Simulation summary

orthorhombic CaMo2O4 in Cmcm, orthorhombic, neutral Ca vacancy (VCa), 42-atom cell, from the pure elements / r²SCAN / energy of formation: 3.0 eV
orthorhombic La3SnSb2 in Immm, orthorhombic, neutral O at an interstitial site (O_i), 30-atom cell, from the pure elements / MACE-MPA-0 (machine-learned potential) / energy of formation: -3.9 eV
trigonal NaCaLaF6 in P3, trigonal, neutral F vacancy (VF) (next to 2 Ca, 8 F, 1 La and 1 Na), 27-atom cell, from the pure elements / r2SCAN+rVV10 / energy of formation: 6.9 eV
monoclinic MgZn7O8 in Cm, monoclinic, neutral Zn vacancy (VZn) (site 5 of 7), 32-atom cell, from the pure elements / rev-vdW-DF2 (remark: doubtful: it includes the strain energy of another functional's geometry) / energy of formation: 5.6 eV
triclinic HfTa4Nb2C7 in P-1, triclinic, neutral Nb vacancy (VNb), 28-atom cell, from the pure elements / GGA-PBEsol / energy of formation: 5.0 eV
trigonal RbHgTlCl6 in P312, trigonal, neutral O at an interstitial site (O_i), 27-atom cell, from the pure elements / MACE-MPA-0 (machine-learned potential) / energy of formation: 0.5 eV
tetragonal InGa2AlAs4 in I-4, tetragonal, neutral Ga-on-Al antisite (GaAl), 32-atom cell, from the pure elements / r2SCAN+D3(BJ)-ATM / energy of formation: 0.3 eV
hexagonal Sc4SnN2S in P-6m2, hexagonal, neutral N-on-S antisite (NS), 32-atom cell, from the pure elements / r²SCAN / energy of formation: 1.5 eV
TaNbW4Mo2 in P-4m2, neutral B interstitial, 32-atom cell, from the pure elements / HSE (remark: doubtful: it includes the strain energy of another functional's geometry) / energy of formation: 1.7 eV
cubic TbRh3B in Pm-3m, cubic, neutral Rh vacancy (VRh), 35-atom cell, from the pure elements / GGA-PBEsol / energy of formation: 1.3 eV
orthorhombic Cd8S5SeTe2 in Pmm2, orthorhombic, neutral Te vacancy (VTe), 32-atom cell, from the pure elements / MACE-MPA-0 (machine-learned potential) / energy of formation: 2.3 eV
trigonal Ba3YNb2O9 in P-3m1, trigonal, neutral Ba vacancy (VBa) (site 2 of 2), 30-atom cell, from the pure elements / r²SCAN / energy of formation: 2.9 eV
triclinic Ta3Nb2TiC6 in P1, triclinic, neutral Ta vacancy (VTa) (site 3 of 3), 24-atom cell, from the pure elements / HSE (remark: doubtful: it includes the strain energy of another functional's geometry) / energy of formation: 6.0 eV
tetragonal Ti2VMo5 in I4/mmm, tetragonal, neutral Mo-on-vanadium antisite (Mo_V), 32-atom cell, from the pure elements / r2SCAN+D3(BJ)-ATM / energy of formation: -0.2 eV
In4Ga2P3As3 in Pm, neutral In-on-Ga antisite (next to 1 As and 3 P), 24-atom cell, from the pure elements / HSE (remark: doubtful: it includes the strain energy of another functional's geometry) / energy of formation: 0.1 eV
orthorhombic SrCuMnSe3 in Cmcm, orthorhombic, neutral Mn vacancy (VMn), 36-atom cell, from the pure elements / GGA-PBEsol / energy of formation: 1.1 eV
orthorhombic CuCoNiS4 in Imma, orthorhombic, neutral Co-on-Ni antisite (CoNi), 28-atom cell, from the pure elements / r²SCAN / energy of formation: -0.3 eV
Co2AgAl3 in P4/mmm, neutral Al vacancy (8-fold site), 24-atom cell, from the pure elements / r²SCAN / energy of formation: 3.2 eV
monoclinic KInP in C2/m, monoclinic, neutral In vacancy (VIn), 36-atom cell, from the pure elements / r2SCAN+D4 (remark: doubtful: it includes the strain energy of another functional's geometry) / energy of formation: 2.8 eV
triclinic ZrTi2VS8 in P-1, triclinic, neutral S vacancy (Vac_S) (site 3 of 4), 36-atom cell, from the pure elements / SevenNet-l3i5 (machine-learned potential) / energy of formation: 1.3 eV
monoclinic GeBiSbTe4 in P2, monoclinic, neutral Sb-on-Ge antisite (SbGe) (6-fold site), 28-atom cell, from the pure elements / r²SCAN / energy of formation: 0.1 eV
monoclinic Ca3Cu2Ga9 in C2/m, monoclinic, neutral Ga vacancy (VGa) (8-fold site), 28-atom cell, from the pure elements / PET-OMAD-S (machine-learned potential) / energy of formation: 1.1 eV
tetragonal PdCu2 in I4/mmm, tetragonal, neutral Cu vacancy (VCu), 27-atom cell, Pd-rich / optPBE-vdW (remark: doubtful: it includes the strain energy of another functional's geometry) / energy of formation: 0.6 eV
tetragonal LaZnRhGe2 in I-4m2, tetragonal, neutral C at an interstitial site (C_i), 25-atom cell, from the pure elements / HSE (remark: doubtful: it includes the strain energy of another functional's geometry) / energy of formation: 3.1 eV
orthorhombic MnCo3B2 in Fmm2, orthorhombic, neutral Co-on-B antisite (CoB), 36-atom cell, from the pure elements / GGA-PBEsol / energy of formation: 2.5 eV
NaBaGaF6 in P312, neutral Ga interstitial, 27-atom cell, from the pure elements / GGA-PBEsol / energy of formation: 2.6 eV
cubic IrRhCuSi in F-43m, cubic, neutral Cu vacancy (VCu), 32-atom cell, from the pure elements / HSE (remark: doubtful: it includes the strain energy of another functional's geometry) / energy of formation: 0.2 eV
monoclinic Si5C in P2/m, monoclinic, neutral Si vacancy (VSi) (site 5 of 5), 48-atom cell, Si-rich / r²SCAN / energy of formation: 1.5 eV
Ti5Hf2C2N5 in P-1, neutral N vacancy (next to 6 Ti), 28-atom cell, from the pure elements / GGA-PBEsol / energy of formation: 3.0 eV
Fe3Co2Pt3Ni4 in Pm, neutral Co vacancy (next to 4 Fe, 5 Ni and 3 Pt), 24-atom cell, from the pure elements / GGA-PBEsol / energy of formation: 1.7 eV
PbCd3S3Se in Cm, neutral Pb vacancy (next to 2 S and 2 Se), 32-atom cell, from the pure elements / HSE (remark: doubtful: it includes the strain energy of another functional's geometry) / energy of formation: 1.6 eV
Te2As2Se, neutral Te-on-Se antisite (TeSe) in a sheet, 60-atom cell, from the pure elements / LAK (remark: doubtful: it includes the strain energy of another functional's geometry) / energy of formation: 0.4 eV